Calculated properties

Calculations on Zn_5 on Si(111):CH3, one CH3 per outermost Si atom (lowest heaped or upright form) with r2SCAN+rVV10 yield a r_min(Zn-Zn) within the cluster of 2.56 Å, a d_min to surface H of 2.98 Å, a Bader charge transfer from the cluster to the support (positive when the cluster loses electrons) of 0.06 e, a sum of the Hirshfeld spin moments of the cluster atoms of 0.0 Bohr magnetons and an adhesion energy from a single-point free-cluster reference at the supported geometry (positive if bound) of 0.45 eV.